DFT results

r2SCANh gives titanite-type CaGe₂O₅ (C2/c) a calculated E_gap of 4.39 eV.